With RPBE on r²SCAN geometries, we obtain for Os impurity in V$_2$N (#162) (chemical-potential range limited by precipitation of the pure elements or by vacancies forming spontaneously, without other compounds as competing phases) (remark: not checked against measurements) a V-rich equilibrium activation enthalpy of interstitial diffusion, with its most stable site as the zero of energy of 5.07 eV and a N-rich equilibrium activation enthalpy of interstitial diffusion, with its most stable site as the zero of energy of 6.34 eV.